Calculated properties

Task: estimate the HISS result for V_O with 2 added F near the a-HfO₂/a-In₂O₃ interface (5.4 Å into the amorphous HfO2 from interface 1) (remark: one site in one model; shallow levels aren't counted).
Answer: stable charge q between the valence and conduction band edges of a-In₂O₃ 0.00 e